Simulation summary

Calculations on the reaction SiH3CH3(g) → SiH2CH3* + H* (dissociative adsorption; SiH2CH3 goes to the Ge atom and H to the Si atom) at two neighbouring rebonded atoms at a step's foot (bare Si and bare Ge) on otherwise H-covered Si(001)-2×1 with rebonded SB steps (4.73 nm² cell) with RPBE//r²SCAN+rVV10 (remark: not checked against measurements) yield an adsorption energy before reaction (negative if bound) of -0.06 eV and a reaction energy relative to the separated reactants of -1.78 eV.

With r²SCAN+rVV10, we obtain for the reaction SiH3CH3(g) → SiH2CH3* + H* (dissociative adsorption) at the two atoms of one dimer (bare Si and bare Si) on clean Si(001)-2×1, strained by −3.0% in its plane (2.22 nm² cell) (remark: not checked against measurements) an adsorption energy before reaction (negative if bound) of -0.58 eV and a reaction energy relative to the separated reactants of -2.29 eV.

Calculations on the reaction O-Ru(C5H5)* + N2H4 → O-Ru(NHNH2)* + CpH (co-reactant's ligand exchange; following O-H* + RuCp2 → O-Ru(C5H5)* + CpH; the grafted Ru is bonded to one O and one OH of the surface) on α-cristobalite SiO2(101) with 4.9 single silanols per nm² (1.63 nm² cell) with HSE06-D3(BJ)//r²SCAN+rVV10 (remark: not checked against measurements) yield an adsorption energy before reaction (negative if bound) of -1.56 eV, a reaction energy after desorption of the gaseous product, relative to the separated reactants of 2.45 eV, an energy change from the separated reactants to the separated products, at the energetically preferred site found of 1.61 eV, an E_rxn with the gaseous product still adsorbed, relative to the separated reactants of -0.06 eV and an energy needed to release the adsorbed product into the gas phase of 2.51 eV.

With ωB97M-V//r²SCAN+rVV10, we obtain for the reaction H2O(g) → OH* + H* (dissociative adsorption; OH goes to the Al atom and H to the N atom) at two bonded surface atoms (bare Al and bare N) on AlN(11-20) surface without adsorbates (in-plane supercell area 1.07 nm²) (remark: not checked against measurements) an adsorption energy before reaction (negative if bound) of -1.87 eV and a reaction energy ΔE, separated reactants → product, at the most favorable site found of -2.19 eV.

Calculations on the etch step (*Ge)2(*GeH)GeH + CF2(g) → (*Ge)2GeH-CF2-*GeH (CF2 inserting into the Ge-Ge dimer bond) on Ge(100)-(2×1), with one H on each dimer atom (1.28 nm² cell) with HSE06-D3(BJ)//r²SCAN+rVV10 with a ωB97M-V cluster correction (remark: not checked against measurements) yield a reactant adsorption energy (negative if bound) of -0.16 eV and a reaction energy from separated reactants to product of -1.94 eV.